Simulation summary

compound, case, method, site-resolved spin magnetic moment of Tm [μB]
rock-salt TmTe, valence configuration includes 4f, r²SCAN, 1.24